Calculated properties

Calculations on the band of the Si-O stretch of O bonded to Hf and Si (mixed with the symmetric Hf-O stretch of O bonded to Hf and Si; motion of the slab's own bonds; the higher in wavenumber of 2 such; one mode per cell) at the reacting site before the step O-H* + (O)2HfCl2* → (O)3HfCl* + HCl (earlier: HfCl4 binds at O-H and loses Cl as HCl, then the grafted group loses Cl as HCl to another O-H) on OH-terminated amorphous SiO2 (4.1 OH nm⁻²) (1.5 nm² per periodic cell) with DFT (PBEsol) (remark: not checked against measurements; one small patch, and a learned potential made the glass; rough, from few k-points) yield an in-plane infrared intensity Ix + Iy per cell of 290 km/mol.
Calculations on the band of the antisymmetric deformation of GeH3 bonded to Ge (2 modes per cell) at the reacting site after the step GeH4(g) → GeH3* + H* (at the two atoms of one dimer (bare Ge and bare Ge)) on otherwise H-terminated Si(001)-2×1 (2.4 nm² per periodic cell) with DFT (PBEsol) (remark: not checked against measurements; the product may have lower forms; rough, from few k-points) yield an in-plane infrared intensity Ix + Iy per cell of 92 km/mol.
Calculations on the band of the scissor of NH2 bonded to two Si (one mode per cell) at the reacting site after the step N-H* + MoCl5 → N-MoCl4* + HCl on β-Si3N4(0001) with surface densities of 6.0 nm⁻² for NH2 and 6.0 nm⁻² for NH (1.5 nm² per periodic cell) with rev-vdW-DF2 (remark: not checked against measurements; the product may have lower forms) yield an absolute IR intensity A per cell (E-field perpendicular to the surface) of 21 km/mol.
With DFT (PBEsol), we obtain for the band of the bend of CH bonded to two C and Hf (the 5th highest in wavenumber of 8 such; 2 modes per cell) at the reacting site after the step O-H* + Hf(MeCp)2Me(OMe) → O-Hf(MeCp)2(OMe)* + CH4 on hydroxylated α-Al2O3(0001) (15.3 bridging OH/nm²) (1.4 nm² per periodic cell) (remark: not checked against measurements; the product may have lower forms) an absolute IR intensity A per cell (E-field perpendicular to the surface) of 1.7 km/mol.
With DFT (PBEsol), we obtain for the band of the wag of NH2 bonded to Al and Hf (mixed with the twist of NH2 bonded to Al and Hf; one mode per cell) at the reacting site after the step N-H* + HfCl4 → N-HfCl3* + HCl on AlN(10-10) slab with a single H adsorbed on every top-layer N and a single NH2 on every top-layer Al (0.9 nm² per periodic cell) (remark: not checked against measurements; the product may have lower forms; rough, from few k-points) an in-plane infrared intensity Ix + Iy per cell of 150 km/mol.
Calculations on the band of the antisymmetric Si-C stretch of CH3 bonded to Si (mixed with the rock of CH3 bonded to Si; one mode per cell) at the reacting site after the step O-H* + SiMe3(NMe2) → O-SiMe3* + HNMe2 on hydroxyl-covered monoclinic ZrO2(-111) with 4.5 bridged OH groups per nm² (1.3 nm² per periodic cell) with DFT (PBEsol) (remark: not checked against measurements; the product may have lower forms; rough, from few k-points) yield an in-plane infrared intensity Ix + Iy per cell of 2.6 km/mol.
Calculations on the band of the O-H stretch of hydrogen-bonded OH bonded to two Hf (one mode per cell) at the reacting site after the step O-H* + SiMe3(NMe2) → O-SiMe3* + HNMe2 on hydroxylated m-HfO2(-111) with 2.3 terminal and 2.3 bridging OH groups per nm² (1.3 nm² per periodic cell) with r2SCAN+rVV10 (remark: not checked against measurements; the product may have lower forms) yield an absolute IR intensity A per cell (E-field perpendicular to the surface) of 23 km/mol.
With DFT (PBEsol), we obtain for the band of the bend of GeH bonded to three Ge (8 modes per cell) at the reacting site before the step Ge-H* + Hf(NMe2)4 → Ge-Hf(NMe2)3* + HNMe2 on Ge(100)-(2×1), with one H on each dimer atom (1.3 nm² cell) (remark: not checked against measurements) an absolute IR intensity A per cell (E-field perpendicular to the surface) of 1.0 km/mol.
With DFT (PBEsol), we obtain for the band of the in-plane vibration of H bonded to three Ru (the higher in wavenumber of 2 such; one mode per cell) at the reacting site after the step NH3 → NH2* + H* (NH3 dissociates at a bond to H) on clean Ru(0001) surface (1.0 nm² per periodic cell) (remark: not checked against measurements; the product may have lower forms) an absolute IR intensity A per cell (E-field perpendicular to the surface) of 0.3 km/mol.
Calculations on the band of the scissor of NH2 bonded to Ga (the 4th highest in wavenumber of 4 such; 3 modes per cell) on GaN(0001) surface with 75% of the surface Ga sites terminated by NH2 and 25% by NH3 (1.0 nm² per periodic cell) with DFT (PBEsol) (remark: not checked against measurements; the slab has an unscreened polarization field) yield an absolute IR intensity A per cell (E-field perpendicular to the surface) of 18 km/mol.
Calculations on the band of the umbrella of SiH3 bonded to Si (one mode per cell) at the reacting site after the step SiH2(g) + H* → SiH3* (at a surface Si atom at a step's edge; with very narrow terraces) on 4H-SiC(000-1) with bilayer steps and hydrogen termination (2.6 nm² per periodic cell) with DFT (PBEsol) (remark: not checked against measurements; the product may have lower forms; rough, from few k-points) yield an in-plane infrared intensity Ix + Iy per cell of 200 km/mol.
Calculations on the band of the O-H stretch of hydrogen-bonded OH bonded to Ga and In (one mode per cell) on amorphous InGaZnO4 with 6.9 OH per nm² (1.2 nm² cell) with DFT (PBEsol) (remark: not checked against measurements; one small patch, and a learned potential made the glass; rough, from few k-points) yield an in-plane infrared intensity Ix + Iy per cell of 2200 km/mol.
Calculations on the band of the antisymmetric Hf-Cl stretch of Cl bonded to Hf (2 modes per cell) at the reacting site after the step Si-H* + HfCl4 → Si-HfCl3* + HCl on H-terminated Si0.5Ge0.5(100)-(2×1) (one H per dimer atom) (1.2 nm² per periodic cell) with DFT (PBEsol) (remark: not checked against measurements; one random arrangement of the alloy; the product may have lower forms; rough, from few k-points) yield an in-plane infrared intensity Ix + Iy per cell of 180 km/mol.